Relaxed structures from a DFT study of atomic N adsorbed on Ru(0001) precovered with 2.9 PF3 per nm²

They can include metastable forms and reference structures, such as a clean host or a free molecule. Learned potentials proposed many of the starting structures, and made any amorphous part.

A slab (F9NP3Ru64), relaxed in rev-vdW-DF2 with the first 32 atoms held:
77
Lattice="10.8425 0 0 -5.4212 9.3898 0 0 0 22.5" pbc="T T F"
Ru 0 1.565 6
Ru 2.711 1.565 6
Ru 5.421 1.565 6
Ru 8.132 1.565 6
Ru -1.355 3.912 6
Ru 1.355 3.912 6
Ru 4.066 3.912 6
Ru 6.777 3.912 6
Ru -2.711 6.26 6
Ru 0 6.26 6
Ru 2.711 6.26 6
Ru 5.421 6.26 6
Ru -4.066 8.607 6
Ru -1.355 8.607 6
Ru 1.355 8.607 6
Ru 4.066 8.607 6
Ru 1.355 0.783 8.138
Ru 4.066 0.783 8.138
Ru 6.777 0.783 8.138
Ru 9.487 0.783 8.138
Ru 0 3.13 8.138
Ru 2.711 3.13 8.138
Ru 5.421 3.13 8.138
Ru 8.132 3.13 8.138
Ru -1.355 5.477 8.138
Ru 1.355 5.477 8.138
Ru 4.066 5.477 8.138
Ru 6.777 5.477 8.138
Ru -2.711 7.825 8.138
Ru 0 7.825 8.138
Ru 2.711 7.825 8.138
Ru 5.421 7.825 8.138
Ru 1.363 8.601 10.246
Ru 0.004 1.568 10.26
Ru 2.715 1.573 10.262
Ru 5.43 1.56 10.291
Ru 8.136 1.561 10.293
Ru -1.345 3.905 10.262
Ru 1.364 3.898 10.254
Ru 4.073 3.903 10.263
Ru 6.781 3.916 10.264
Ru -2.713 6.259 10.269
Ru 0.011 6.27 10.273
Ru 2.703 6.266 10.276
Ru 5.433 6.26 10.27
Ru -4.055 8.598 10.268
Ru -1.35 8.591 10.273
Ru 4.072 8.599 10.273
Ru 4.033 0.809 12.318
Ru 9.526 0.81 12.321
Ru 0.002 3.13 12.318
Ru 2.715 3.131 12.323
Ru 5.437 3.107 12.334
Ru 8.125 3.108 12.332
Ru 1.356 5.398 12.315
Ru 6.78 5.477 12.328
Ru -2.7 7.82 12.331
Ru 5.414 7.823 12.33
Ru 1.353 0.777 12.44
Ru 6.779 0.881 12.394
Ru -1.348 5.477 12.445
Ru 4.057 5.475 12.443
Ru -0.067 7.803 12.391
Ru 2.781 7.805 12.39
N 1.356 8.616 13.374
P 1.369 0.771 14.644
P 4.113 5.389 14.649
P -1.355 5.451 14.651
F 2.746 0.716 15.421
F 0.734 1.977 15.448
F 3.625 4.086 15.406
F -1.971 4.223 15.434
F 0.019 5.522 15.434
F 5.492 5.558 15.409
F -4.774 8.993 15.431
F 3.287 6.433 15.498
F -2.102 6.594 15.451

A slab (F9NP3Ru64), relaxed in rev-vdW-DF2 with the first 32 atoms held:
77
Lattice="10.8425 0 0 -5.4212 9.3898 0 0 0 22.5" pbc="T T F"
Ru 0 1.565 6
Ru 2.711 1.565 6
Ru 5.421 1.565 6
Ru 8.132 1.565 6
Ru -1.355 3.912 6
Ru 1.355 3.912 6
Ru 4.066 3.912 6
Ru 6.777 3.912 6
Ru -2.711 6.26 6
Ru 0 6.26 6
Ru 2.711 6.26 6
Ru 5.421 6.26 6
Ru -4.066 8.607 6
Ru -1.355 8.607 6
Ru 1.355 8.607 6
Ru 4.066 8.607 6
Ru 1.355 0.783 8.138
Ru 4.066 0.783 8.138
Ru 6.777 0.783 8.138
Ru 9.487 0.783 8.138
Ru 0 3.13 8.138
Ru 2.711 3.13 8.138
Ru 5.421 3.13 8.138
Ru 8.132 3.13 8.138
Ru -1.355 5.477 8.138
Ru 1.355 5.477 8.138
Ru 4.066 5.477 8.138
Ru 6.777 5.477 8.138
Ru -2.711 7.825 8.138
Ru 0 7.825 8.138
Ru 2.711 7.825 8.138
Ru 5.421 7.825 8.138
Ru -0.006 1.565 10.292
Ru 2.727 1.556 10.271
Ru 5.424 1.574 10.27
Ru 8.145 1.551 10.264
Ru -1.341 3.92 10.261
Ru 1.359 3.901 10.26
Ru 4.065 3.901 10.271
Ru 6.777 3.914 10.262
Ru -2.701 6.242 10.261
Ru -0.009 6.261 10.263
Ru 2.721 6.267 10.263
Ru 5.433 6.263 10.293
Ru -4.075 8.607 10.266
Ru -1.338 8.605 10.262
Ru 1.363 8.591 10.29
Ru 4.074 8.604 10.255
Ru 1.405 0.831 12.319
Ru 4.085 0.798 12.326
Ru 6.716 0.792 12.317
Ru 0.01 3.109 12.332
Ru 2.719 3.104 12.323
Ru 5.402 3.137 12.324
Ru 4.086 5.411 12.318
Ru -1.35 5.475 12.33
Ru 6.752 5.478 12.332
Ru 0.022 7.839 12.331
Ru 9.498 0.86 12.391
Ru 8.134 3.127 12.449
Ru 1.359 5.473 12.449
Ru -2.709 7.828 12.445
Ru 2.643 7.793 12.39
Ru 5.486 7.777 12.39
N 4.072 8.606 13.371
P -2.688 7.946 14.648
P 8.01 3.088 14.651
P 1.452 5.396 14.651
F 7.862 1.701 15.398
F 6.838 3.839 15.402
F 1.384 4.009 15.408
F 2.727 5.963 15.398
F -1.462 8.603 15.402
F -3.828 8.745 15.401
F -1.639 3.657 15.516
F 0.363 6.15 15.513
F -2.77 6.622 15.508

A slab (F9NP3Ru64), relaxed in rev-vdW-DF2 with the first 32 atoms held:
77
Lattice="10.8425 0 0 -5.4212 9.3898 0 0 0 22.5" pbc="T T F"
Ru 0 1.565 6
Ru 2.711 1.565 6
Ru 5.421 1.565 6
Ru 8.132 1.565 6
Ru -1.355 3.912 6
Ru 1.355 3.912 6
Ru 4.066 3.912 6
Ru 6.777 3.912 6
Ru -2.711 6.26 6
Ru 0 6.26 6
Ru 2.711 6.26 6
Ru 5.421 6.26 6
Ru -4.066 8.607 6
Ru -1.355 8.607 6
Ru 1.355 8.607 6
Ru 4.066 8.607 6
Ru 1.355 0.783 8.138
Ru 4.066 0.783 8.138
Ru 6.777 0.783 8.138
Ru 9.487 0.783 8.138
Ru 0 3.13 8.138
Ru 2.711 3.13 8.138
Ru 5.421 3.13 8.138
Ru 8.132 3.13 8.138
Ru -1.355 5.477 8.138
Ru 1.355 5.477 8.138
Ru 4.066 5.477 8.138
Ru 6.777 5.477 8.138
Ru -2.711 7.825 8.138
Ru 0 7.825 8.138
Ru 2.711 7.825 8.138
Ru 5.421 7.825 8.138
Ru 4.072 8.601 10.246
Ru 0.004 1.561 10.292
Ru 2.716 1.57 10.261
Ru 5.428 1.57 10.261
Ru 8.141 1.56 10.291
Ru -1.348 3.916 10.263
Ru 1.361 3.905 10.261
Ru 4.075 3.899 10.254
Ru 6.78 3.903 10.264
Ru -2.698 6.258 10.269
Ru 0 6.26 10.268
Ru 2.723 6.267 10.275
Ru 5.414 6.267 10.274
Ru -4.059 8.597 10.272
Ru -1.347 8.597 10.268
Ru 1.36 8.593 10.273
Ru 1.394 0.811 12.32
Ru 6.743 0.809 12.319
Ru -0.009 3.109 12.333
Ru 2.714 3.13 12.317
Ru 5.427 3.131 12.323
Ru 8.144 3.106 12.333
Ru 4.065 5.399 12.315
Ru -1.353 5.478 12.328
Ru -2.716 7.824 12.329
Ru 0.012 7.819 12.332
Ru 4.067 0.777 12.44
Ru 9.489 0.881 12.394
Ru 1.363 5.474 12.447
Ru 6.768 5.478 12.44
Ru 2.645 7.804 12.39
Ru 5.493 7.805 12.39
N 4.073 8.617 13.375
P 4.058 0.782 14.643
P 6.757 5.457 14.646
P 1.314 5.399 14.652
F 2.684 0.754 15.426
F 4.718 1.981 15.438
F 1.856 4.122 15.416
F 7.374 4.234 15.437
F -0.07 5.516 15.415
F 5.377 5.52 15.419
F -3.351 6.605 15.45
F -0.659 8.996 15.434
F 2.099 6.482 15.491

A slab (F9NP3Ru64), relaxed in rev-vdW-DF2 with the first 32 atoms held:
77
Lattice="10.8425 0 0 -5.4212 9.3898 0 0 0 22.5" pbc="T T F"
Ru 0 1.565 6
Ru 2.711 1.565 6
Ru 5.421 1.565 6
Ru 8.132 1.565 6
Ru -1.355 3.912 6
Ru 1.355 3.912 6
Ru 4.066 3.912 6
Ru 6.777 3.912 6
Ru -2.711 6.26 6
Ru 0 6.26 6
Ru 2.711 6.26 6
Ru 5.421 6.26 6
Ru -4.066 8.607 6
Ru -1.355 8.607 6
Ru 1.355 8.607 6
Ru 4.066 8.607 6
Ru 1.355 0.783 8.138
Ru 4.066 0.783 8.138
Ru 6.777 0.783 8.138
Ru 9.487 0.783 8.138
Ru 0 3.13 8.138
Ru 2.711 3.13 8.138
Ru 5.421 3.13 8.138
Ru 8.132 3.13 8.138
Ru -1.355 5.477 8.138
Ru 1.355 5.477 8.138
Ru 4.066 5.477 8.138
Ru 6.777 5.477 8.138
Ru -2.711 7.825 8.138
Ru 0 7.825 8.138
Ru 2.711 7.825 8.138
Ru 5.421 7.825 8.138
Ru 4.069 8.607 10.247
Ru 8.143 1.55 10.275
Ru -0.002 1.569 10.271
Ru 2.725 1.556 10.262
Ru 5.416 1.569 10.253
Ru -1.346 3.911 10.269
Ru 1.355 3.914 10.265
Ru 4.082 3.901 10.263
Ru 6.778 3.908 10.262
Ru -2.698 6.251 10.264
Ru 0.003 6.252 10.27
Ru 2.704 6.261 10.271
Ru 5.424 6.26 10.295
Ru -4.064 8.605 10.296
Ru -1.349 8.61 10.263
Ru 1.375 8.603 10.273
Ru 1.404 0.799 12.321
Ru 4.067 0.777 12.323
Ru 6.717 0.818 12.311
Ru -0.003 3.124 12.329
Ru 5.426 3.131 12.323
Ru 4.076 5.428 12.319
Ru -1.346 5.473 12.328
Ru 1.358 5.481 12.329
Ru 6.765 5.495 12.332
Ru -2.731 7.83 12.332
Ru 9.507 0.854 12.391
Ru 2.711 3.128 12.438
Ru 8.131 3.121 12.448
Ru 0.01 7.828 12.446
Ru 2.658 7.773 12.391
Ru 5.509 7.774 12.391
N 4.077 8.598 13.37
P 2.717 3.147 14.642
P 8.087 3.216 14.653
P -0.019 7.846 14.652
F 3.513 2.037 15.442
F 1.353 3.024 15.437
F 6.725 3.489 15.413
F -1.884 4.3 15.411
F 3.288 4.402 15.418
F -1.392 7.927 15.434
F 0.726 9.007 15.429
F 8.539 1.963 15.5
F 0.598 6.633 15.458

A slab (F9NP3Ru64), relaxed in rev-vdW-DF2 with the first 32 atoms held:
77
Lattice="10.8425 0 0 -5.4212 9.3898 0 0 0 22.5" pbc="T T F"
Ru 0 1.565 6
Ru 2.711 1.565 6
Ru 5.421 1.565 6
Ru 8.132 1.565 6
Ru -1.355 3.912 6
Ru 1.355 3.912 6
Ru 4.066 3.912 6
Ru 6.777 3.912 6
Ru -2.711 6.26 6
Ru 0 6.26 6
Ru 2.711 6.26 6
Ru 5.421 6.26 6
Ru -4.066 8.607 6
Ru -1.355 8.607 6
Ru 1.355 8.607 6
Ru 4.066 8.607 6
Ru 1.355 0.783 8.138
Ru 4.066 0.783 8.138
Ru 6.777 0.783 8.138
Ru 9.487 0.783 8.138
Ru 0 3.13 8.138
Ru 2.711 3.13 8.138
Ru 5.421 3.13 8.138
Ru 8.132 3.13 8.138
Ru -1.355 5.477 8.138
Ru 1.355 5.477 8.138
Ru 4.066 5.477 8.138
Ru 6.777 5.477 8.138
Ru -2.711 7.825 8.138
Ru 0 7.825 8.138
Ru 2.711 7.825 8.138
Ru 5.421 7.825 8.138
Ru 4.076 8.604 10.246
Ru -0.003 1.551 10.273
Ru 2.727 1.564 10.254
Ru 5.416 1.557 10.262
Ru 8.149 1.568 10.273
Ru -1.355 3.915 10.269
Ru 1.367 3.908 10.262
Ru 4.066 3.907 10.26
Ru 6.79 3.908 10.268
Ru -2.705 6.25 10.27
Ru -0.001 6.254 10.263
Ru 2.716 6.259 10.293
Ru 5.432 6.258 10.273
Ru -4.075 8.611 10.276
Ru -1.344 8.606 10.263
Ru 1.364 8.602 10.291
Ru 1.424 0.821 12.315
Ru 4.067 0.778 12.323
Ru 6.737 0.798 12.318
Ru 2.712 3.128 12.318
Ru 8.141 3.124 12.331
Ru 4.062 5.43 12.321
Ru -1.353 5.474 12.328
Ru 1.371 5.494 12.332
Ru 6.775 5.485 12.33
Ru 0.028 7.824 12.334
Ru 9.473 0.851 12.391
Ru 0.004 3.124 12.445
Ru 5.425 3.135 12.44
Ru -2.713 7.833 12.444
Ru 2.626 7.774 12.394
Ru 5.473 7.774 12.39
N 4.059 8.603 13.374
P 5.44 3.123 14.643
P -2.607 7.83 14.649
P 0.025 3.138 14.651
F 0.644 1.907 15.431
F 6.163 1.949 15.42
F 4.078 3.087 15.449
F 0.789 4.279 15.436
F 6.106 4.324 15.431
F -1.99 6.582 15.406
F -1.782 8.95 15.406
F -1.337 3.221 15.452
F -3.931 7.948 15.501
